Calculations on an O atom (bonded to 1 In and 3 Zn; 3.64 Å from the defect) at interstitial H (charge -1; as H on metal; nearest metals Zn at 1.6 Å, Zn at 1.8 Å, Zn at 3.3 Å, Ga at 3.4 Å and Ga at 3.7 Å) in InGaZnO4 (amorphous, low density, 5.24 g/cm³) with LAK on r2SCAN geometries (remark: such values missed their lab check; a learned potential made the glass; usually not the lowest form at this charge) yield an electric quadrupole coupling constant C_Q of the O-17 nucleus of 2.35 MHz.